With r²SCAN+U, we obtain for GaCrNbO6 (space group P4_2nm) an average partial charge on gallium by Bader partitioning of 2.05 e, an average partial charge on chromium by Bader partitioning of 2.12 e, an average partial charge on niobium by Bader partitioning of 2.92 e and an average partial charge on oxygen by Bader partitioning of -1.18 e.

Calculations on Cs2RbPuO5 (space group Immm) with r²SCAN+U yield an average partial charge on cesium by Bader partitioning of 0.85 e, an average partial charge on rubidium by Bader partitioning of 0.88 e, an average partial charge on plutonium by Bader partitioning of 2.72 e and an average partial charge on oxygen by Bader partitioning of -1.06 e.

With r²SCAN, we obtain for CrNi14Al (space group P4/mmm) an average partial charge on chromium by Bader partitioning of 0.84 e, an average partial charge on nickel by Bader partitioning of -0.21 e and an average partial charge on aluminum by Bader partitioning of 2.07 e.

Calculations on Sc3TiSb4 (space group Cmmm) with r²SCAN yield an average partial charge on scandium by Bader partitioning of 1.57 e, an average partial charge on titanium by Bader partitioning of 1.36 e and an average partial charge on antimony by Bader partitioning of -1.51 e.

With r²SCAN, we obtain for Ca3Au7Ga4 (space group C2/m) an average partial charge on calcium by Bader partitioning of 1.45 e, an average partial charge on gold by Bader partitioning of -0.83 e and an average partial charge on gallium by Bader partitioning of 0.36 e.

With r²SCAN, we obtain for CoCr2Se3S (space group Cm) an average partial charge on cobalt by Bader partitioning of 0.87 e, an average partial charge on chromium by Bader partitioning of 1.28 e, an average partial charge on selenium by Bader partitioning of -0.82 e and an average partial charge on sulfur by Bader partitioning of -0.95 e.

With r²SCAN, we obtain for V3Pd4 (space group P6/mmm) an average partial charge on vanadium by Bader partitioning of 0.74 e and an average partial charge on palladium by Bader partitioning of -0.56 e.

Calculations on V8Ga4CN3 (space group P-3m1) with r²SCAN yield an average partial charge on vanadium by Bader partitioning of 1.19 e, an average partial charge on gallium by Bader partitioning of -0.65 e, an average partial charge on carbon by Bader partitioning of -1.78 e and an average partial charge on nitrogen by Bader partitioning of -1.73 e.

Calculations on CaNi3 (space group R-3m) with r²SCAN yield an average partial charge on calcium by Bader partitioning of 1.29 e and an average partial charge on nickel by Bader partitioning of -0.43 e.

Calculations on FeCoP (space group P-62m) with r²SCAN yield an average partial charge on iron by Bader partitioning of 0.62 e, an average partial charge on cobalt by Bader partitioning of 0.03 e and an average partial charge on phosphorus by Bader partitioning of -0.65 e.

With r²SCAN, we obtain for Sr2Pt4Ga3Sb (space group P-4m2) an average partial charge on strontium by Bader partitioning of 1.45 e, an average partial charge on platinum by Bader partitioning of -1.19 e, an average partial charge on gallium by Bader partitioning of 0.51 e and an average partial charge on antimony by Bader partitioning of 0.33 e.

Calculations on Ti2Rh3Zn (space group P-3m1) with r²SCAN yield an average partial charge on titanium by Bader partitioning of 1.52 e, an average partial charge on rhodium by Bader partitioning of -1.10 e and an average partial charge on zinc by Bader partitioning of 0.25 e.

With r²SCAN, we obtain for Ru7B3 (space group P6_3mc) an average partial charge on ruthenium by Bader partitioning of 0.05 e and an average partial charge on boron by Bader partitioning of -0.11 e.

With r²SCAN+U, we obtain for SrWF5 (space group C2/c) an average partial charge on strontium by Bader partitioning of 1.75 e, an average partial charge on tungsten by Bader partitioning of 2.24 e and an average partial charge on fluorine by Bader partitioning of -0.80 e.

Calculations on Sr2AcAlO5 (space group I4/mcm) with r²SCAN yield an average partial charge on strontium by Bader partitioning of 1.56 e, an average partial charge on aluminum by Bader partitioning of 2.53 e, an average partial charge on actinium by Bader partitioning of 2.27 e and an average partial charge on oxygen by Bader partitioning of -1.58 e.

Calculations on Ba4ScRu3O12 (space group R-3m) with r²SCAN yield an average partial charge on barium by Bader partitioning of 1.62 e, an average partial charge on scandium by Bader partitioning of 2.09 e, an average partial charge on ruthenium by Bader partitioning of 1.83 e and an average partial charge on oxygen by Bader partitioning of -1.17 e.

With r²SCAN+rVV10, we obtain for C9H14Br4 (space group P-1) an average partial charge on carbon by Bader partitioning of 0.02 e, an average partial charge on hydrogen by Bader partitioning of 0.02 e and an average partial charge on bromine by Bader partitioning of -0.10 e.

With r²SCAN+U, we obtain for NiPd3O6 (space group Cmmm) an average partial charge on nickel by Bader partitioning of 1.38 e, an average partial charge on palladium by Bader partitioning of 1.32 e and an average partial charge on oxygen by Bader partitioning of -0.89 e.

With r²SCAN, we obtain for ScCu4Ga2 (space group R-3m) an average partial charge on scandium by Bader partitioning of 1.54 e, an average partial charge on copper by Bader partitioning of -0.19 e and an average partial charge on gallium by Bader partitioning of -0.38 e.

With r²SCAN, we obtain for TiRhPtAu (space group I-4m2) an average partial charge on titanium by Bader partitioning of 1.62 e, an average partial charge on rhodium by Bader partitioning of -0.35 e, an average partial charge on platinum by Bader partitioning of -0.76 e and an average partial charge on gold by Bader partitioning of -0.51 e.

Calculations on PdAlPaO6 (space group P312) with r²SCAN yield an average partial charge on palladium by Bader partitioning of 1.54 e, an average partial charge on aluminum by Bader partitioning of 2.59 e, an average partial charge on protactinium by Bader partitioning of 3.07 e and an average partial charge on oxygen by Bader partitioning of -1.20 e.

With r²SCAN, we obtain for Bi4Ru2O11 (space group P-1) an average partial charge on bismuth by Bader partitioning of 1.98 e, an average partial charge on ruthenium by Bader partitioning of 2.14 e and an average partial charge on oxygen by Bader partitioning of -1.11 e.

Calculations on TiNbMo (space group Fmm2) with r²SCAN yield an average partial charge on titanium by Bader partitioning of 0.81 e, an average partial charge on niobium by Bader partitioning of -0.09 e and an average partial charge on molybdenum by Bader partitioning of -0.72 e.

With r²SCAN, we obtain for Sr3MgSi2O8 (space group P-3m1) an average partial charge on strontium by Bader partitioning of 1.64 e, an average partial charge on magnesium by Bader partitioning of 1.77 e, an average partial charge on silicon by Bader partitioning of 3.30 e and an average partial charge on oxygen by Bader partitioning of -1.66 e.

With r²SCAN, we obtain for Ba3InRh2O9 (space group P63/mmc) an average partial charge on barium by Bader partitioning of 1.62 e, an average partial charge on indium by Bader partitioning of 2.03 e, an average partial charge on rhodium by Bader partitioning of 1.68 e and an average partial charge on oxygen by Bader partitioning of -1.14 e.

Calculations on LiCuV4O12 (space group C2) with r²SCAN yield an average partial charge on lithium by Bader partitioning of 0.92 e, an average partial charge on copper by Bader partitioning of 1.58 e, an average partial charge on vanadium by Bader partitioning of 2.29 e and an average partial charge on oxygen by Bader partitioning of -0.97 e.

With r²SCAN, we obtain for Sr2Ag2NiO2Se2 (space group I4/mmm) an average partial charge on silver by Bader partitioning of 0.24 e, an average partial charge on strontium by Bader partitioning of 1.54 e, an average partial charge on nickel by Bader partitioning of 1.11 e, an average partial charge on oxygen by Bader partitioning of -1.38 e and an average partial charge on selenium by Bader partitioning of -0.97 e.

With r²SCAN, we obtain for NiPdPtAu (space group P4mm) an average partial charge on nickel by Bader partitioning of 0.44 e, an average partial charge on palladium by Bader partitioning of -0.12 e, an average partial charge on platinum by Bader partitioning of -0.27 e and an average partial charge on gold by Bader partitioning of -0.05 e.

With r²SCAN+rVV10, we obtain for K4LaAc3Te8 (space group R-3m) an average partial charge on potassium by Bader partitioning of 0.80 e, an average partial charge on lanthanum by Bader partitioning of 1.78 e, an average partial charge on actinium by Bader partitioning of 1.92 e and an average partial charge on tellurium by Bader partitioning of -1.34 e.

Calculations on YTiB4 (space group P6/mmm) with r²SCAN yield an average partial charge on yttrium by Bader partitioning of 1.45 e, an average partial charge on titanium by Bader partitioning of 1.61 e and an average partial charge on boron by Bader partitioning of -0.77 e.

With r²SCAN, we obtain for Cd4Al6MoO16 (space group I-43m) an average partial charge on cadmium by Bader partitioning of 1.34 e, an average partial charge on aluminum by Bader partitioning of 2.57 e, an average partial charge on molybdenum by Bader partitioning of 2.71 e and an average partial charge on oxygen by Bader partitioning of -1.47 e.

With r²SCAN, we obtain for Tl2Ba4O6(CO3) (space group Cm) an average partial charge on thallium by Bader partitioning of 1.40 e, an average partial charge on barium by Bader partitioning of 1.59 e, an average partial charge on carbon by Bader partitioning of 2.32 e and an average partial charge on oxygen by Bader partitioning of -1.28 e.